Within r2SCAN+rVV10, a surface Mo atom (bonded to H and 10 Mo; level with the adsorbate-free surface's top heavy atom; one of 2 alike) beside reacted Mo(C6H6)2 (split into C12H11Mo (on Mo) and H (on Mo)) on adsorbate-free Mo(110) (at a coverage of 0.89/nm²) (remark: other products may be lower) is found to have a bond length Mo-H of 1.93 Å, a shortest bond length Mo-Mo of 2.63 Å and a longest bond length Mo-Mo of 3.15 Å.